Calculated properties

clean (100) surface of TiN, surface Ti atom (bonded to 5 N, and to Cl of the adsorbate; 0.1 Å below the adsorbate-free surface's top heavy atom; one of 3 alike) beside reacted SiHCl3 (split into Cl2HSi (on Ti) and Cl (on Ti)), surface coverage 0.86 nm⁻²
functional: r²SCAN+rVV10
remark: other products may be lower
length of the shortest titanium–nitrogen bond: 2.06 Å
max. Ti-N bond distance: 2.12 Å
length of the Ti-Cl bond to the adsorbed species: 2.68 Å